First-principles data

Zr2Ni2Si [Immm] | r2SCAN+rVV10 (remark: doubtful: it includes the strain energy of another functional's geometry) | formation energy: -0.70 eV/atom
ZrPd2Zn [I4/mmm] | LDA | formation energy: -0.70 eV/atom